First-principles data

amorphous SiO2 with 4.1 OH per nm², reaction [C7H5O2]* + Ru(tmm)(CO)3 → [C7H5O2]Ru(tmm)(CO)2* + CO (Ru(tmm)(CO)3 = tricarbonyl(trimethylenemethane)ruthenium) at a full inhibitor layer of benzoic acid (bound by PhCOOH + OH* → C7H5O2* + H2O; 3.4 per nm²), 1.45 nm² cell, gas at 10 Pa
functional: transition-state theory on ωB97M-V//r2SCAN+rVV10
remark: not checked against measurements; one patch of a glass that a learned potential made; the slab has a lower form; with estimated vibrations
log10 of the net rate per site in s⁻¹, ignoring competing reactions (150 °C): -16.1
log10 of the net rate per site in s⁻¹, ignoring competing reactions (250 °C): -13.3
log10 of the net rate per site in s⁻¹, ignoring competing reactions (350 °C): -11.4

amorphous Al2O3 with 7.2 OH/nm², WOCl4 adsorbed on a full inhibitor layer of aniline (bound by aniline + OH* → C6H6N* + H2O; 4.5 per nm²), less one molecule per cell,, 1.11 nm² slab cell, gas phase at 10 Pa
functional: transition-state theory on optB88-vdW//r2SCAN+rVV10
remark: not checked against measurements; one patch of a glass that a learned potential made; the slab has a lower form; with estimated vibrations
log10 of the equilibrium fractional coverage by the intact molecule, ignoring reactions (400 °C): -7.2

clean (110) facet of W, methoxo(methyl)bis(methylcyclopentadienyl)hafnium adsorbed on a full inhibitor layer of aniline (bound by aniline → C6H6N* + ½ H2; 2.7 per nm²), less one molecule per cell,, 1.48 nm² periodic slab model
functional: transition-state theory on rev-vdW-DF2//r2SCAN+rVV10
remark: not checked against measurements; with estimated vibrations
Arrhenius activation energy of molecular desorption (250 °C): 0.90 eV
log10 of the rate constant of molecular desorption in s⁻¹ (150 °C): 8.0
log10 of the rate constant of molecular desorption in s⁻¹ (250 °C): 10.1
log10 of the rate constant of molecular desorption in s⁻¹ (350 °C): 11.4

TiN(100) (clean surface), tricarbonyl(1,3-cyclohexadiene)ruthenium adsorbed on a full inhibitor layer of ethanol (bound by EtOH → C2H5O* + ½ H2; 6.7 per nm²), less one molecule per cell,, 1.78 nm² periodic slab model
functional: rev-vdW-DF2//r2SCAN+rVV10
remark: not checked against measurements
molecular adsorption energy (negative if bound): -0.56 eV

Si0.5Ge0.5(100) terminated with OH on the Si atom and H on the Ge atom of every dimer, on alternate sides of the row, reaction O-[C3H9Si]* + HfCl4 → O-HfCl3* + [C3H9Si]Cl at a full inhibitor layer of (dimethylamino)trimethylsilane (bound by SiMe3(NMe2) + H* → SiC3H9* + C2H7N; 3.3 per nm²), 1.22 nm² periodic slab model
functional: r2SCAN+rVV10
remark: one random arrangement of the alloy
reacting Si-Cl distance at the transition state: 2.56 Å
reacting Hf-O distance at the transition state: 2.17 Å
reacting Si-O distance at the transition state: 2.27 Å
reacting Hf-Cl distance at the transition state: 2.48 Å

H/Si(110) (1 H on each first-layer Si), Ge2H6 adsorbed, 1.25 nm² slab cell, gas phase at 10 Pa
functional: transition-state theory on ωB97M-V//r2SCAN+rVV10
remark: not checked against measurements
log10 of the equilibrium fractional coverage by the intact molecule, ignoring reactions (250 °C): -9.0

surface-chlorinated (-111)-oriented monoclinic HfO2 carrying 2.3 terminally bound and 6.9 bridge-bonded Cl per nm², reaction Cl* + Hf(MeCp)2Me(OMe) → Me* + Hf(MeCp)2Cl(OMe) (Hf(MeCp)2Me(OMe) = methoxo(methyl)bis(methylcyclopentadienyl)hafnium), 1.31 nm² periodic slab model
functional: optB88-vdW//r2SCAN+rVV10
remark: r2SCAN+rVV10 missed its lab check on barriers; includes the strain of a crowded layer
activation barrier (from the adsorbed state): 1.72 eV
transition-state energy (relative to the separated reactants): 0.77 eV

bare Ru(0001), reaction Ru(EtCp)2 → C14H17Ru* + H* (by C-H scission; Ru(EtCp)2 = bis(ethylcyclopentadienyl)ruthenium) at a full inhibitor layer of FC6H4NH2 (bound by FC6H4NH2 → C6H5NF* + ½ H2; 2.5 per nm²), less one molecule per cell,, 1.57 nm² cell
functional: r2SCAN+rVV10
remark: not checked against measurements
transition-state energy (relative to the separated reactants): -0.45 eV
activation barrier (from the adsorbed state): 0.65 eV
shift of the transition-state energy by the inhibitor (inhibited less uninhibited surface, each at its best site): 1.84 eV
reaction energy (from the separated reactants to the adsorbed products): -1.17 eV

bare Cu(111), reaction Mo(PhEt)2 → Mo(PhEt)* + PhEt* (Mo(PhEt)2 = bis(ethylbenzene)molybdenum), 1.48 nm² cell, gas at 10 Pa
functional: transition-state theory on optB88-vdW//r2SCAN+rVV10
remark: r2SCAN+rVV10 missed its lab check on sticking probabilities; a structure isn't fully relaxed; the path was followed in a higher electronic state; the saddle covers only part of the step
log10 of the reverse rate constant in s⁻¹ (250 °C): -1.5

amorphous MoO3 with 4.1 OH/nm² (native-oxide model for Mo) after O-H* + MoO2Br2 → O-MoO2Br* + HBr, reaction MoO2Br* + H2 → MoHO2* + HBr, 1.46 nm² slab cell, gas phase at 10 Pa
functional: transition-state theory on HSE06-D3(BJ)//r2SCAN+rVV10
remark: not checked against measurements; one patch of a glass that a learned potential made; the precursor's own reaction is doubtful
log10 of the net rate per site in s⁻¹, ignoring competing reactions (150 °C): -11.8
log10 of the net rate per site in s⁻¹, ignoring competing reactions (250 °C): -9.1
log10 of the net rate per site in s⁻¹, ignoring competing reactions (350 °C): -7.3
log10 of the net rate per site in s⁻¹, ignoring competing reactions (450 °C): -5.9

amorphous WO3 with 4.1 OH per nm² (a model of tungsten's native oxide), carrying the product of O-H* + RuCp2 → O-Ru(C5H5)* + CpH, reaction Ru(C5H5)* + H2 → RuH* + CpH, 1.46 nm² slab cell, gas phase at 10 Pa
functional: transition-state theory on r2SCAN+rVV10
remark: not checked against measurements; one patch of a glass that a learned potential made; the precursor's own reaction is doubtful; with estimated vibrations
log10 of the rate constant of desorption of the gaseous product in s⁻¹ (250 °C): -13.8
log10 of the forward rate per site in s⁻¹, ignoring the reverse reaction (250 °C): -7.8

GaN(0001) with a mixed 3:1 OH:H2O termination, one group on every top Ga atom, reaction O-H* + MoO2Cl2 → O-MoO2Cl* + HCl, 1.05 nm² periodic slab model
functional: rev-vdW-DF2//r2SCAN+rVV10
remark: not checked against measurements; other bonds change too; the polar slab has an unscreened field; the slab has a lower form
reaction energy (from the separated reactants to the adsorbed products): -0.40 eV
reaction energy (from the separated reactants to the separated products): -0.07 eV
desorption energy of the gaseous product: 0.33 eV

β-Si3N4(0001) with 6.0 Si-H and 6.0 NH per nm², (cyclopentadienyl)tris(dimethylamido)hafnium adsorbed, 1.50 nm² cell
functional: HSE06-D3(BJ)//r2SCAN+rVV10
remark: not checked against measurements
molecular adsorption energy (negative if bound): -0.92 eV

clean (111) facet of Pt, HfCl4 adsorbed on a full inhibitor layer of pyridine (bound by pyridine → C5H4N* + ½ H2; 4.2 per nm²), 1.67 nm² periodic slab model
functional: transition-state theory on optB88-vdW//r2SCAN+rVV10
remark: not checked against measurements; with estimated vibrations
Arrhenius activation energy of molecular desorption (250 °C): 0.54 eV
log10 of the rate constant of molecular desorption in s⁻¹ (150 °C): 10.7
log10 of the rate constant of molecular desorption in s⁻¹ (250 °C): 11.9
log10 of the rate constant of molecular desorption in s⁻¹ (350 °C): 12.8

disordered RuO2 layer on Ru(0001), with 3.8 OH per nm² (a model of ruthenium's native oxide), reaction hexyne → C6H10* (in which the surface's O-H bond parts; hexyne = 3-hexyne), 1.57 nm² periodic slab model
functional: r2SCAN+rVV10
remark: one patch of a glass that a learned potential made
length of the new C-O bond in the product (shorter of two): 1.33 Å
length of the new C-O bond in the product (longer of two): 1.37 Å